First-principles data

Crystal	System	Method	Remark	m_Hirshfeld(Al) [μB]	Total magnetisation [μB]
one Al atom on free-standing graphene with a single C vacancy under 2% biaxial tensile strain	at its final position after adsorption	r²SCAN+rVV10	the spin state depends on the k-mesh	0.14	0